compound	system	theory	remark	quadrupole coupling C_Q of ¹⁷O [MHz]	field-gradient asymmetry η
amorphous InGaZnO4 (cooled at 3 K/ps)	O atom (bonded to 2 Ga and 1 Zn at 1.84 to 1.94 Å), defect-free, quenched sample 2	r²SCAN	such values missed their lab check; a learned potential made the glass; the sign means little, as η is near 1	4.71	0.97